DFT results

Compound; Method; Remark; Result
Pt (111) on top of La2BiO2 (101); r2SCAN+rVV10; -; "work of separation (WoS) 2.21 J/m^2; shortest film–substrate distance 2.60 Å; contact potential difference 2.63 eV"
CuAlS2 (101) on top of LaScO3 (001); r2SCAN+rVV10; -; "work of separation (WoS) 1.56 J/m^2; shortest film–substrate distance 1.76 Å; potential step due to the interface dipole 2.52 eV"
Mo (100) on top of ZnO (10-10); r2SCAN+rVV10; this method failed a lab check: work of separation; work of separation (WoS) 2.47 J/m^2
1L-PtTeS/1L-PtSSe; r2SCAN+rVV10; -; "adhesion energy 15.8 meV Å⁻²; interlayer separation 3.29 Å; interface dipole barrier 0.298 eV"